Simulation summary

formula  space group  functional  cell volume per atom [Å³/atom]
LiCrSnO4  No. 74  PBE+U  12